Task: estimate the ωB97M-V//ωB97X-D3(BJ) result for gaseous InF3(NCMe) (name: (acetonitrile)trifluoroindium).
Answer: In(5s) character of the attached electron's orbital after anion fragmentation 49 %, In(5p) character of the attached electron's orbital after anion fragmentation 22 %, F(2p) character of the attached electron's orbital after anion fragmentation 22 %, portion of the attached electron's MO in the fragmented anion not spanned by the occupied free-atom shells 6 % and excess-electron orbital RMS radius, dissociated anion 1.8 angstrom